Computed values

formula & symmetry & theory & bulk modulus B$_0$ [GPa] \\
\hline
In$_2$Sn$_2$Te$_3$ & R-3m & r2SCAN+rVV10 & 30 \\